compound & space group & method & bulk modulus [GPa] \\
\hline
Pd2Y3Zn & P-3m1 & PET-MAD-S 1.6 (machine-learned potential) & 75 \\